Calculated properties

According to DFT (PBE), Cd6ZnSTe6 (Cm, no. 8) (+1% biaxial strain parallel to (100), zero out-of-plane strain) has a harmonic average of the effective mass of holes over crystal directions of 0.157 m_0.
At the DFT-LDA level, Ge5Si2C3 (Cm, no. 8) shows a mean density of states in a window of roughly ±0.2 eV centred on EF of 0.256 states/eV per atom.
At the DFT (PBEsol) level, FeCo2 (P-6m2, no. 187) (external pressure of 4 GPa) (remark: doubtful) shows a cell volume per atom of 9.9 Å³/atom.
At the DFT (PBE) level, ScGaSi2O7 (C2, no. 5) shows a shear sound speed (polycrystalline) of 4.240 km/s and a Debye temperature (elastic) of 631.7 K.
At the DFT (PBE) level, Hg2InAs (P63/mmc, no. 194) (external pressure of 2 GPa) (remark: doubtful) shows a mean density of states in a window of roughly ±0.2 eV centred on EF of 0.245 states/eV per atom.
At the DFT (PBEsol) level, Ta3Co3Ge2Si (P-6, no. 174) shows a ΔEf of -0.50 eV/atom.
According to r2SCAN meta-GGA, HfTi3N4 (R-3m) (+2% uniaxial strain along [0001]) has a mean density of states in a window of roughly ±0.2 eV centred on EF of 0.374 states/eV per atom, a ΔE vs. the undeformed cell of 4.978 meV atom⁻¹ and a uniaxial normal stress (compression negative) of 8.219 GPa.
According to GW (G₀W₀@PBEsol), FeSeS (Pmn21, no. 31) ((100) in-plane biaxial strain of +2.4%) has a calculated E_gap of 0.66 eV.
At the PET-OMat-S (machine-learned potential) level, Sc6C5N (C2/m, no. 12) shows a ΔEf of -0.48 eV/atom.
At the SevenNet-0 (machine-learned potential) level, Pb2ZrTiO6 (Pmm2) (started as Pmm2) shows a ΔEf of -2.40 eV/atom.
According to DFT (PBE), ScCu2AlO4 (P-3m1) (remark: doubtful) has a harmonic average of the effective mass of holes over crystal directions of 1.535 m_0.
According to HSE06@PBE, a sheet of GeO has an ionisation energy of 6.24 eV.